Relaxed structures from a DFT study of a regular O atom near the interface of amorphous SiO2 on rutile SnO2(101)

They can include metastable forms and reference structures, such as a clean host or a free molecule. Learned potentials proposed many of the starting structures, and made any amorphous part.

A reaction's end (HO180Si40Sn50, charge +1), relaxed in r2SCAN:
271
Lattice="12.4198 0 0 1.6496 10.9909 0 0 0 26.076" pbc="T T T"
O 2.35 5.256 0.034
O 5.024 1.391 0.227
O 7.299 2.319 0.234
O 8.552 7.928 0.312
O 6.001 6.494 0.418
O 2.203 0.204 0.56
Sn 0.323 1.333 0.738
O 10.802 8.801 0.707
O 13.896 10.327 0.816
Sn 1.18 6.445 1.055
Sn 6.75 0.493 1.238
Sn 10.159 6.896 1.233
Sn 6.65 8.2 1.163
Sn 3.251 9.397 1.243
Sn 3.268 1.745 1.299
Sn 8.518 3.719 1.283
Sn 5.07 5.039 1.269
Sn 11.976 10.38 1.307
O 10.911 1.274 1.85
O 11.885 6.348 2.049
O 3.85 3.519 2.06
O 6.68 4.136 2.111
O 8.988 5.526 2.088
O 2.04 7.9 2.056
O 4.853 8.581 2.117
O 7.308 9.993 2.087
O 10.146 10.886 2.144
O 1.336 2.018 2.307
O 1.593 5.205 2.922
O 6.213 1.392 3.013
O 8.684 2.746 3.007
O 11.405 3.676 3.037
O 4.396 5.849 3.025
O 9.701 7.923 3.04
O 3.503 0.759 3.094
O 6.921 7.33 3.078
O 12.205 9.459 3.096
O 2.739 10.145 3.187
Sn 10.519 2.093 3.781
Sn 3.225 4.35 3.844
Sn 12.188 5.299 3.839
Sn 6.84 3.159 3.905
Sn 8.58 6.477 3.933
Sn 5.065 7.607 3.906
Sn 1.52 8.685 3.92
Sn 10.328 9.739 3.89
Sn 6.79 10.845 3.907
Sn 1.637 0.964 3.991
O 9.344 0.554 4.687
O 12.132 1.201 4.724
O 4.962 3.47 4.703
O 7.458 4.951 4.738
O 10.305 5.704 4.734
O 12.78 7.151 4.693
O 3.188 7.824 4.735
O 8.477 10.018 4.736
O 2.191 2.807 4.766
O 5.636 9.382 4.778
O 4.642 0.715 5.738
O 7.08 2.241 5.718
O 9.928 2.901 5.656
O 12.42 4.466 5.726
O 2.809 5.144 5.715
O 5.281 6.657 5.73
O 10.575 8.824 5.727
O 1.83 0.085 5.822
O 8.089 7.303 5.76
O 13.428 9.486 5.757
Sn 8.81 1.397 6.479
Sn 5.19 2.535 6.532
Sn 10.53 4.684 6.484
Sn 12.266 7.96 6.514
Sn 12.345 0.308 6.567
Sn 1.674 3.645 6.567
Sn 6.942 5.79 6.555
Sn 3.408 6.925 6.555
Sn 8.711 9.08 6.569
Sn 5.163 10.213 6.615
O 8.655 4.959 7.338
O 10.474 0.561 7.383
O 0.541 2.108 7.397
O 3.349 2.809 7.436
O 5.791 4.314 7.407
O 11.149 6.466 7.398
O 1.534 7.178 7.399
O 3.999 8.706 7.427
O 6.855 9.366 7.427
O 9.322 10.881 7.356
O 5.444 1.568 8.345
O 8.299 2.208 8.348
O 10.761 3.73 8.305
O 2.992 0.052 8.438
O 1.158 4.478 8.385
O 3.626 5.999 8.385
O 6.477 6.647 8.384
O 8.97 8.165 8.415
O 11.791 8.815 8.382
O 1.821 10.402 8.43
Sn 8.907 4.003 9.106
Sn 7.129 0.713 9.15
Sn 3.607 1.867 9.245
Sn 12.463 2.942 9.191
Sn 5.291 5.196 9.23
Sn 1.772 6.279 9.226
Sn 10.669 7.316 9.19
Sn 7.077 8.405 9.237
Sn 12.346 10.618 9.193
Sn 3.499 9.528 9.265
O 7.053 4.391 9.971
O 9.553 5.774 9.985
O 11.292 1.412 10.056
O 1.738 2.158 10.125
O 2.324 8.069 10.127
O 5.21 8.703 10.079
O 7.748 10.172 10.054
O 10.481 10.886 10.066
O 4.311 3.619 10.173
O 12.348 6.571 10.17
O 6.484 1.605 10.903
O 11.817 3.84 10.89
O 2.054 5.21 10.939
O 3.794 0.825 10.99
O 9.064 3.142 10.986
O 4.807 6.077 11.025
O 7.368 7.459 11.064
O 10.117 8.103 11.104
O 12.556 9.691 11.051
O 2.95 10.376 11.128
Sn 7.142 3.344 11.668
Sn 9.016 6.528 11.749
Sn 10.71 2.308 11.78
Sn 7.096 10.977 11.828
Sn 1.959 1.119 11.899
Sn 3.706 4.544 11.947
Sn 12.652 5.455 11.875
Sn 10.7 9.892 11.858
Sn 5.448 7.859 11.972
Sn 1.767 8.941 11.981
O 12.58 1.749 12.659
O 7.899 5.191 12.733
O 10.698 5.724 12.737
O 6.214 9.514 12.708
O 9.011 10.77 12.713
O 9.601 0.88 12.791
O 5.642 4.195 12.823
O 3.51 8.081 12.775
O 3.181 2.788 12.86
O 1.242 7.05 12.899
O 1.01 4.194 13.187
O 7.495 2.432 13.377
O 10.946 3.375 13.527
Si 8.142 0.979 13.583
O 5.177 1.228 13.571
O 3.391 5.521 13.628
O 5.958 6.835 13.593
O 2.608 0.563 13.717
H 5.92 1.872 13.7
Si 6.504 5.361 13.68
Si 2.732 6.957 13.733
O 11.03 9.264 13.678
Si 12.535 3.014 13.787
O 13.63 9.641 13.777
Si 3.647 1.734 14.055
Si 10.539 5.135 14.362
Si 12.296 9.454 14.681
O 10.144 6.653 14.928
O 9.32 4.303 15.018
O 7.921 0.756 15.139
O 11.992 4.912 15.132
O 0.454 2.353 15.182
O 6.797 4.92 15.188
O 2.743 7.493 15.242
O 3.849 2.209 15.566
O 12.167 8.172 15.698
O 12.121 10.691 15.722
Si 8.11 4.491 16.062
Si 10.879 7.337 16.201
Si 7.563 1.444 16.582
Si 12.46 2.271 16.745
O 7.852 3.029 16.683
Si 12.52 5.166 16.679
O 1.523 5.854 16.802
Si 2.724 6.916 16.757
O 5.98 1.227 16.891
O 10.95 1.81 17.042
Si 4.621 2.122 17.019
O 4.029 6.015 17.066
O 9.737 8.018 17.111
Si 10.191 0.377 17.164
O 8.451 5.613 17.16
O 11.424 6.19 17.242
O 1.105 1.222 17.288
O 5.096 3.622 17.372
O 12.597 3.74 17.406
O 8.625 0.663 17.514
O 2.589 8.15 17.808
Si 8.829 6.971 17.98
O 3.591 1.509 18.109
Si 4.708 4.998 18.116
O 7.516 7.825 18.303
O 12.435 10.524 18.405
Si 2.09 1.032 18.54
O 5.04 8.277 18.524
O 5.96 5.779 18.782
Si 3.593 8.851 18.898
O 3.693 10.451 18.854
Si 6.209 7.359 19.1
O 3.748 4.557 19.334
O 9.505 6.544 19.371
O 1.491 1.939 19.748
Si 12.461 10.555 20.022
O 3.219 8.455 20.411
O 12.514 9.041 20.542
O 9.511 0.34 20.603
O 12.117 0.35 20.562
O 6.358 7.589 20.686
Si 0.387 1.755 20.941
Si 3.856 4.571 20.942
Si 9.767 6.323 20.937
O 11.689 2.92 21.207
O 9.81 4.751 21.245
O 1.373 6.879 21.33
O 11.192 6.921 21.341
O 2.515 3.834 21.432
O 3.906 6.099 21.431
O 7.96 9.57 21.414
O 5.777 1.236 21.629
O 5.126 3.772 21.599
Si 2.908 7.355 21.55
Si 12.49 7.801 21.564
O 8.629 7.025 21.838
Si 7.412 8.076 21.805
Si 9.317 0.853 22.13
Si 10.462 3.561 22.09
O 9.28 2.458 22.238
O 1.224 1.73 22.338
Si 8.073 10.902 22.327
Si 5.19 2.446 22.537
O 7.968 0.205 22.712
Si 2.285 2.889 22.712
O 10.651 0.401 22.933
O 3.045 7.961 23.02
O 3.69 2.201 23.129
O 12.524 8.341 23.091
O 6.697 8.16 23.257
O 10.881 4.101 23.582
O 4.676 9.859 23.694
O 7.188 10.664 23.657
O 1.746 3.936 23.82
O 6.135 2.485 23.877
O 2.117 10.275 23.879
Si 3.273 9.149 24.077
Si 6.187 9.468 24.106
Si 11.542 0.071 24.221
O 10.302 8.445 24.385
Si 11.953 8.424 24.58
O 11.805 1.411 25.084
O 12.19 10.034 25.086
Si 10.828 4.433 25.173
Si 1.525 4.04 25.391
Si 5.868 2.59 25.461
O 10.335 5.908 25.583
O 12.734 7.424 25.573
O 3.262 8.499 25.557
O 5.101 3.962 25.693
Si 9.541 9.039 25.678
O 6.258 9.319 25.686
O 9.056 10.544 25.687
O 12.371 4.278 25.768
O 1.933 2.602 26.01
O 9.835 3.404 25.971

A reaction's end (HO180Si40Sn50, charge +1), relaxed in r2SCAN:
271
Lattice="12.4198 0 0 1.6496 10.9909 0 0 0 26.076" pbc="T T T"
O 2.338 5.257 0.029
O 5.02 1.394 0.228
O 7.299 2.317 0.235
O 8.553 7.932 0.314
O 6.002 6.496 0.418
O 2.2 0.206 0.557
Sn 0.319 1.335 0.739
O 10.807 8.803 0.703
O 13.892 10.328 0.809
Sn 1.183 6.441 1.072
Sn 6.75 0.493 1.245
Sn 10.157 6.9 1.24
Sn 6.651 8.201 1.17
Sn 3.249 9.4 1.248
Sn 3.264 1.746 1.304
Sn 8.519 3.718 1.289
Sn 5.076 5.041 1.275
Sn 11.976 10.382 1.321
O 10.908 1.279 1.848
O 3.848 3.523 2.058
O 6.682 4.134 2.113
O 8.986 5.526 2.088
O 11.881 6.344 2.052
O 2.04 7.904 2.059
O 4.851 8.58 2.118
O 7.305 9.995 2.088
O 10.144 10.882 2.148
O 1.335 2.019 2.306
O 1.593 5.206 2.92
O 6.211 1.395 3.014
O 8.684 2.743 3.009
O 11.403 3.675 3.036
O 4.394 5.851 3.025
O 9.699 7.925 3.041
O 3.501 0.757 3.093
O 6.921 7.327 3.079
O 12.204 9.458 3.103
O 2.733 10.149 3.184
Sn 10.519 2.096 3.791
Sn 3.228 4.351 3.849
Sn 12.187 5.297 3.845
Sn 6.841 3.161 3.913
Sn 8.581 6.477 3.941
Sn 5.066 7.607 3.912
Sn 1.522 8.686 3.928
Sn 10.327 9.741 3.903
Sn 6.79 10.848 3.914
Sn 1.635 0.966 3.995
O 9.341 0.557 4.692
O 12.131 1.199 4.724
O 4.962 3.47 4.706
O 7.457 4.953 4.742
O 10.305 5.7 4.736
O 12.779 7.15 4.693
O 3.189 7.823 4.737
O 8.475 10.016 4.741
O 2.188 2.81 4.763
O 5.637 9.381 4.779
O 4.637 0.718 5.736
O 7.08 2.237 5.717
O 9.925 2.902 5.66
O 12.421 4.463 5.726
O 2.807 5.146 5.714
O 5.281 6.654 5.73
O 10.574 8.82 5.732
O 1.828 0.079 5.816
O 8.088 7.306 5.762
O 13.427 9.486 5.759
Sn 8.809 1.398 6.492
Sn 5.193 2.535 6.54
Sn 10.532 4.683 6.492
Sn 12.268 7.958 6.518
Sn 12.348 0.307 6.573
Sn 1.676 3.645 6.571
Sn 6.943 5.795 6.565
Sn 3.411 6.925 6.561
Sn 8.71 9.08 6.58
Sn 5.163 10.211 6.619
O 8.656 4.962 7.341
O 10.475 0.557 7.384
O 0.54 2.108 7.393
O 3.35 2.809 7.435
O 5.8 4.314 7.414
O 11.148 6.466 7.397
O 1.536 7.173 7.399
O 3.998 8.704 7.427
O 6.856 9.371 7.437
O 9.321 10.878 7.362
O 5.442 1.556 8.339
O 8.287 2.207 8.349
O 10.76 3.727 8.307
O 2.979 0.054 8.424
O 1.155 4.477 8.385
O 3.631 5.995 8.387
O 6.478 6.657 8.388
O 8.969 8.168 8.423
O 11.794 8.812 8.382
O 1.822 10.395 8.43
Sn 8.903 4.003 9.109
Sn 7.12 0.698 9.164
Sn 3.609 1.862 9.245
Sn 12.462 2.938 9.193
Sn 5.301 5.202 9.239
Sn 1.777 6.275 9.229
Sn 10.672 7.316 9.193
Sn 12.35 10.614 9.197
Sn 7.077 8.421 9.261
Sn 3.505 9.529 9.273
O 7.061 4.412 9.998
O 9.566 5.773 9.989
O 11.293 1.408 10.053
O 1.735 2.16 10.12
O 2.327 8.064 10.129
O 5.201 8.687 10.084
O 7.743 10.175 10.098
O 10.488 10.885 10.063
O 4.325 3.618 10.163
O 12.352 6.564 10.167
O 3.775 0.779 10.949
O 6.49 1.606 10.892
O 11.818 3.828 10.899
O 2.061 5.201 10.938
O 9.068 3.144 10.966
O 4.8 6.073 11.038
O 7.36 7.426 11.06
O 10.118 8.11 11.102
O 12.556 9.68 11.054
O 2.939 10.376 11.13
Sn 7.125 3.314 11.672
Sn 9.026 6.539 11.748
Sn 10.691 2.3 11.774
Sn 5.422 0.02 11.901
Sn 1.971 1.121 11.897
Sn 3.715 4.525 11.947
Sn 12.663 5.441 11.87
Sn 10.701 9.9 11.861
Sn 5.449 7.84 11.986
Sn 1.771 8.935 11.98
O 12.56 1.735 12.654
O 10.726 5.737 12.741
O 6.24 9.464 12.712
O 9.039 10.807 12.702
O 9.639 0.845 12.799
O 3.211 2.768 12.805
O 5.677 4.21 12.822
O 7.959 5.234 12.8
O 3.503 8.073 12.797
O 1.237 7.037 12.895
O 1.023 4.174 13.191
O 7.771 2.577 13.352
Si 8.134 1.049 13.527
O 5.252 1.21 13.505
O 10.959 3.406 13.533
O 3.39 5.508 13.629
O 5.95 6.816 13.633
O 2.609 0.589 13.707
Si 6.533 5.358 13.672
Si 2.72 6.936 13.731
O 11.007 9.214 13.671
Si 12.548 2.988 13.767
O 13.611 9.619 13.786
Si 3.786 1.68 13.962
Si 10.569 5.086 14.335
Si 12.271 9.408 14.664
O 10.07 6.586 14.934
O 7.94 0.83 15.108
O 9.401 4.23 15.124
O 12.023 4.966 15.132
O 0.393 2.349 15.189
O 6.833 4.874 15.199
O 2.685 7.451 15.252
O 3.869 2.211 15.495
O 12.14 8.117 15.674
O 12.073 10.63 15.735
Si 8.164 4.595 16.042
Si 10.842 7.299 16.169
Si 7.513 1.329 16.552
Si 12.398 2.268 16.741
Si 12.494 5.172 16.696
Si 2.693 6.911 16.774
O 5.961 1.256 16.892
Si 4.57 2.152 16.949
O 7.924 3.052 16.86
O 1.491 5.854 16.907
O 10.877 1.794 17.038
O 4.007 6.017 17.075
O 9.717 8.024 17.081
Si 10.175 0.332 17.16
O 8.46 5.603 17.235
O 11.367 6.174 17.247
O 1.018 1.209 17.312
O 5.103 3.63 17.342
O 12.518 3.734 17.41
O 8.59 0.65 17.523
H 8.397 3.075 17.709
O 2.586 8.165 17.809
O 3.544 1.547 18.046
Si 8.842 7.013 18.009
Si 4.699 4.995 18.106
O 7.506 7.834 18.302
O 12.4 10.505 18.417
Si 2.062 1.044 18.519
O 5.034 8.27 18.537
O 5.963 5.773 18.762
O 3.712 10.463 18.834
Si 3.591 8.865 18.896
Si 6.203 7.352 19.105
O 3.763 4.526 19.33
O 9.519 6.601 19.397
O 1.487 1.947 19.743
Si 12.448 10.556 20.038
O 3.215 8.485 20.413
O 12.114 0.352 20.545
O 9.505 0.367 20.6
O 12.479 9.047 20.568
O 6.377 7.566 20.688
Si 0.381 1.76 20.934
Si 3.857 4.571 20.939
Si 9.774 6.332 20.963
O 11.672 2.919 21.195
O 9.795 4.748 21.218
O 1.38 6.895 21.322
O 2.512 3.846 21.434
O 3.909 6.112 21.39
O 11.207 6.896 21.374
O 7.954 9.57 21.413
Si 2.915 7.369 21.543
O 5.777 1.24 21.628
O 5.126 3.777 21.605
Si 12.493 7.8 21.587
Si 7.413 8.076 21.815
O 8.638 7.031 21.864
Si 9.313 0.861 22.139
Si 10.453 3.568 22.088
O 9.268 2.467 22.238
O 1.214 1.74 22.33
Si 8.067 10.904 22.329
Si 5.186 2.447 22.544
O 7.965 0.203 22.708
Si 2.278 2.896 22.711
O 10.651 0.406 22.928
O 3.063 7.957 23.017
O 3.682 2.2 23.12
O 12.534 8.333 23.109
O 6.686 8.163 23.257
O 10.869 4.121 23.57
O 4.673 9.866 23.694
O 7.183 10.665 23.656
O 1.74 3.939 23.818
O 6.128 2.482 23.881
O 2.112 10.27 23.86
Si 3.272 9.151 24.077
Si 6.18 9.471 24.113
Si 11.542 0.07 24.221
O 10.303 8.449 24.385
Si 11.953 8.424 24.598
O 11.812 1.411 25.076
O 12.189 10.037 25.081
Si 10.819 4.441 25.17
Si 1.516 4.04 25.392
Si 5.868 2.591 25.469
O 10.336 5.917 25.583
O 12.738 7.424 25.585
O 3.259 8.506 25.556
O 5.107 3.968 25.694
Si 9.542 9.042 25.682
O 6.256 9.317 25.689
O 9.053 10.546 25.688
O 12.36 4.267 25.758
O 1.929 2.603 26.007
O 9.819 3.412 25.955

A reaction's end (HO180Si40Sn50, charge +1), relaxed in r2SCAN:
271
Lattice="12.4198 0 0 1.6496 10.9909 0 0 0 26.076" pbc="T T T"
O 2.338 5.258 0.029
O 5.02 1.394 0.228
O 7.299 2.317 0.235
O 8.552 7.932 0.314
O 6.002 6.497 0.418
O 2.2 0.206 0.557
Sn 0.318 1.335 0.739
O 10.807 8.803 0.703
O 13.892 10.329 0.81
Sn 1.183 6.442 1.073
Sn 6.749 0.494 1.245
Sn 10.157 6.9 1.24
Sn 6.65 8.201 1.17
Sn 3.249 9.401 1.248
Sn 3.263 1.747 1.304
Sn 8.518 3.719 1.288
Sn 5.075 5.041 1.274
Sn 11.975 10.382 1.321
O 10.907 1.279 1.848
O 3.847 3.523 2.058
O 6.681 4.134 2.113
O 8.986 5.526 2.088
O 11.881 6.344 2.051
O 2.039 7.904 2.059
O 4.851 8.58 2.118
O 7.304 9.995 2.088
O 10.143 10.882 2.148
O 1.335 2.019 2.306
O 1.592 5.206 2.92
O 6.211 1.395 3.013
O 8.684 2.744 3.009
O 11.403 3.676 3.036
O 4.394 5.851 3.024
O 9.699 7.925 3.041
O 3.501 0.757 3.093
O 6.921 7.328 3.078
O 12.203 9.458 3.103
O 2.732 10.149 3.184
Sn 10.518 2.096 3.791
Sn 3.228 4.351 3.849
Sn 12.187 5.298 3.845
Sn 6.841 3.161 3.912
Sn 8.581 6.478 3.941
Sn 5.065 7.608 3.912
Sn 1.522 8.686 3.928
Sn 10.327 9.741 3.902
Sn 6.79 10.848 3.913
Sn 1.635 0.967 3.995
O 9.341 0.557 4.691
O 12.13 1.199 4.724
O 4.962 3.471 4.705
O 7.457 4.953 4.742
O 10.304 5.701 4.736
O 12.779 7.15 4.693
O 3.189 7.824 4.737
O 8.475 10.017 4.74
O 2.188 2.81 4.763
O 5.637 9.382 4.779
O 4.637 0.718 5.736
O 7.08 2.238 5.717
O 9.925 2.902 5.66
O 12.42 4.463 5.726
O 2.807 5.146 5.714
O 5.281 6.654 5.73
O 10.574 8.821 5.731
O 1.828 0.08 5.816
O 8.087 7.307 5.762
O 13.427 9.486 5.759
Sn 8.809 1.398 6.491
Sn 5.193 2.535 6.54
Sn 10.532 4.683 6.491
Sn 12.268 7.958 6.518
Sn 12.348 0.307 6.573
Sn 1.676 3.646 6.571
Sn 6.943 5.796 6.565
Sn 3.411 6.925 6.561
Sn 8.71 9.08 6.58
Sn 5.163 10.211 6.619
O 8.656 4.962 7.341
O 10.475 0.557 7.384
O 0.54 2.108 7.393
O 3.35 2.809 7.434
O 5.799 4.314 7.413
O 11.148 6.467 7.397
O 1.536 7.174 7.399
O 3.997 8.704 7.427
O 6.856 9.371 7.437
O 9.321 10.879 7.362
O 5.442 1.557 8.339
O 8.287 2.208 8.349
O 10.76 3.728 8.306
O 2.979 0.054 8.424
O 1.155 4.478 8.385
O 3.631 5.995 8.387
O 6.478 6.658 8.387
O 8.969 8.168 8.423
O 11.794 8.812 8.382
O 1.822 10.396 8.43
Sn 8.903 4.003 9.109
Sn 7.121 0.699 9.164
Sn 3.61 1.863 9.245
Sn 12.462 2.938 9.193
Sn 5.301 5.203 9.239
Sn 1.777 6.276 9.229
Sn 10.672 7.316 9.193
Sn 12.35 10.614 9.197
Sn 7.078 8.421 9.261
Sn 3.505 9.53 9.273
O 7.061 4.412 9.998
O 9.566 5.773 9.989
O 11.293 1.408 10.052
O 1.735 2.161 10.12
O 2.327 8.065 10.129
O 5.201 8.687 10.084
O 7.743 10.176 10.098
O 10.488 10.885 10.064
O 4.325 3.618 10.163
O 12.352 6.564 10.167
O 3.776 0.78 10.949
O 6.491 1.607 10.893
O 11.818 3.829 10.899
O 2.061 5.201 10.938
O 9.068 3.144 10.966
O 4.8 6.074 11.038
O 7.361 7.427 11.06
O 10.118 8.11 11.102
O 12.556 9.681 11.054
O 2.939 10.376 11.131
Sn 7.126 3.316 11.672
Sn 9.027 6.539 11.748
Sn 10.692 2.3 11.773
Sn 5.423 0.021 11.901
Sn 1.972 1.122 11.897
Sn 3.716 4.524 11.948
Sn 12.663 5.442 11.87
Sn 10.701 9.9 11.861
Sn 5.449 7.841 11.985
Sn 1.771 8.936 11.981
O 12.562 1.735 12.654
O 10.726 5.737 12.742
O 6.241 9.464 12.711
O 9.04 10.809 12.703
O 9.64 0.845 12.799
O 3.211 2.768 12.807
O 5.677 4.211 12.823
O 7.959 5.234 12.799
O 3.503 8.074 12.797
O 1.237 7.037 12.895
O 1.024 4.175 13.191
O 7.772 2.578 13.351
Si 8.135 1.051 13.527
O 5.252 1.21 13.505
O 10.96 3.405 13.533
O 3.391 5.508 13.629
O 5.951 6.818 13.632
O 2.61 0.587 13.707
Si 6.533 5.359 13.671
Si 2.72 6.937 13.731
O 11.006 9.213 13.671
Si 12.55 2.988 13.767
O 13.61 9.618 13.786
Si 3.787 1.679 13.963
Si 10.569 5.082 14.336
Si 12.27 9.406 14.664
O 10.068 6.582 14.936
O 7.942 0.835 15.109
O 9.401 4.225 15.124
O 12.022 4.964 15.133
O 0.397 2.347 15.188
O 6.836 4.879 15.199
O 2.686 7.451 15.252
O 3.871 2.208 15.497
O 12.139 8.113 15.672
O 12.072 10.627 15.736
Si 8.165 4.594 16.042
Si 10.842 7.295 16.169
Si 7.514 1.329 16.553
Si 12.402 2.265 16.74
Si 12.494 5.17 16.696
Si 2.693 6.91 16.773
O 5.962 1.252 16.897
O 7.913 3.054 16.86
O 1.491 5.853 16.905
O 10.882 1.792 17.036
Si 4.571 2.148 16.952
O 4.006 6.014 17.074
O 9.718 8.021 17.081
Si 10.176 0.332 17.16
O 8.46 5.599 17.238
O 11.367 6.171 17.248
O 1.022 1.207 17.311
O 5.104 3.627 17.345
O 12.522 3.731 17.41
O 8.59 0.65 17.525
H 8.309 3.102 17.747
O 2.586 8.163 17.809
O 3.546 1.544 18.049
Si 8.842 7.011 18.01
Si 4.697 4.993 18.106
O 7.506 7.831 18.302
O 12.4 10.504 18.418
Si 2.063 1.042 18.52
O 5.034 8.267 18.538
O 5.963 5.77 18.762
O 3.712 10.46 18.836
Si 3.591 8.863 18.897
Si 6.203 7.349 19.105
O 3.761 4.526 19.33
O 9.519 6.601 19.399
O 1.487 1.945 19.744
Si 12.448 10.554 20.038
O 3.214 8.483 20.414
O 12.114 0.35 20.547
O 9.505 0.366 20.6
O 12.477 9.046 20.568
O 6.377 7.562 20.688
Si 0.38 1.758 20.934
Si 3.855 4.571 20.939
Si 9.774 6.332 20.964
O 11.672 2.918 21.195
O 9.794 4.747 21.218
O 1.38 6.894 21.323
O 2.511 3.845 21.433
O 3.908 6.111 21.392
O 11.207 6.895 21.376
O 7.953 9.569 21.412
Si 2.914 7.368 21.544
O 5.776 1.239 21.627
O 5.124 3.776 21.604
Si 12.493 7.8 21.588
Si 7.412 8.075 21.816
O 8.637 7.03 21.866
Si 9.312 0.86 22.139
Si 10.453 3.567 22.088
O 9.267 2.467 22.237
O 1.213 1.739 22.331
Si 8.066 10.903 22.328
Si 5.185 2.446 22.543
O 7.963 0.203 22.707
Si 2.277 2.895 22.711
O 10.65 0.406 22.928
O 3.062 7.957 23.018
O 3.681 2.199 23.12
O 12.534 8.334 23.109
O 6.685 8.162 23.257
O 10.868 4.12 23.57
O 4.672 9.866 23.694
O 7.182 10.664 23.655
O 1.739 3.939 23.818
O 6.127 2.481 23.88
O 2.111 10.27 23.86
Si 3.271 9.151 24.078
Si 6.179 9.471 24.112
Si 11.541 0.07 24.221
O 10.303 8.45 24.385
Si 11.952 8.424 24.598
O 11.811 1.411 25.076
O 12.188 10.038 25.082
Si 10.818 4.44 25.17
Si 1.516 4.04 25.392
Si 5.867 2.591 25.468
O 10.335 5.917 25.583
O 12.737 7.425 25.585
O 3.258 8.506 25.557
O 5.107 3.968 25.693
Si 9.541 9.042 25.681
O 6.255 9.317 25.688
O 9.052 10.546 25.688
O 12.36 4.267 25.758
O 1.928 2.603 26.007
O 9.819 3.412 25.955
